Computed values

monoclinic Pb₄AsSbBr₂ (P2/m); r2SCAN; lattice parameter along the a axis: 7.754 Å; lattice parameter b: 4.482 Å; unit-cell parameter c: 7.923 Å
cubic SnZrRa₂O₆ (Fm3̄m); r2SCAN; lattice parameter along the a axis: 8.420 Å
InAl3P2Sb2 (Cmm2), Si substituting for Sb, 1 in 8; r2SCAN; lattice parameter along the a axis: 8.157 Å; lattice parameter b: 8.371 Å; unit-cell parameter c: 5.975 Å; doped-site bond distance d_avg, averaged over the 4 nearest neighbours: 2.469 Å; relative change in volume per atom: -1.624 %
FeCoP4 (P2/m), C substituting for P (next to 2 Co, 1 Fe and 1 P), 1 in 16; r2SCAN; lattice parameter along the a axis: 4.851 Å; lattice parameter b: 2.754 Å; unit-cell parameter c: 5.566 Å; doped-site bond distance d_avg, averaged over the 4 nearest neighbours: 2.085 Å; relative change in volume per atom: -3.292 %
cubic GaV₄Se₈, iron-on-vanadium substitution (Fe_{V}), doped with 25% iron; PBEsol; lattice parameter along the a axis: 9.943 Å; doped-site bond distance d_avg, averaged over the 9 nearest neighbours: 2.586 Å; relative change in volume per atom: -3.142 %
CoRe2O8 (P-3); r2SCAN+rVV10; lattice parameter along the a axis: 5.681 Å; unit-cell parameter c: 5.888 Å
GaAlNAs (P2221), Sb substituting for As, 1 in 8; r2SCAN; lattice parameter along the a axis: 5.051 Å; lattice parameter b: 5.087 Å; unit-cell parameter c: 5.086 Å; doped-site bond distance d_avg, averaged over the 4 nearest neighbours: 2.511 Å; relative change in volume per atom: 1.760 %
In4SiS4 (Cc), Mg substituting for In (site 3 of 4), 1 in 16; PBEsol; lattice parameter along the a axis: 13.55 Å; lattice parameter b: 10.66 Å; unit-cell parameter c: 6.572 Å; doped-site bond distance d_avg, averaged over the 3 nearest neighbours: 2.502 Å; relative change in volume per atom: -1.011 %
monoclinic TiS₃ (P2₁/m), beryllium-on-sulfur substitution (BeS) (site 3 of 3), 1 out of 24; r2SCAN+rVV10; lattice parameter along the a axis: 4.944 Å; lattice parameter b: 3.378 Å; unit-cell parameter c: 8.724 Å; doped-site bond distance d_avg, averaged over the 4 nearest neighbours: 2.172 Å; relative change in volume per atom: -2.810 %
orthorhombic HfSrO₃ (Pnma), potassium-on-strontium substitution (KSr), 1 out of 8; r2SCAN; lattice parameter along the a axis: 5.803 Å; lattice parameter b: 8.183 Å; unit-cell parameter c: 5.787 Å; doped-site bond distance d_avg, averaged over the 8 nearest neighbours: 2.854 Å; relative change in volume per atom: 0.636 %
tetragonal PtRhSr₂N (P4/mmm), arsenic-on-nitrogen substitution (AsN), 1 out of 6; r2SCAN; lattice parameter along the a axis: 5.427 Å; unit-cell parameter c: 3.843 Å; doped-site bond distance d_avg, averaged over the 2 nearest neighbours: 2.248 Å; relative change in volume per atom: 6.235 %
tetragonal Zn₄Mg₄Ba₃ (I4̄2m), strontium-on-barium substitution (SrBa), 1 out of 9; r2SCAN; lattice parameter along the a axis: 8.636 Å; unit-cell parameter c: 8.555 Å; doped-site bond distance d_avg, averaged over the 8 nearest neighbours: 3.474 Å; relative change in volume per atom: -0.746 %